Ti3Ni12Si [P4/mmm] by r2SCAN => R at λ = 450 nm 66 %, R at λ = 550 nm 62 %, R at λ = 633 nm 67 %, R at λ = 650 nm 67 %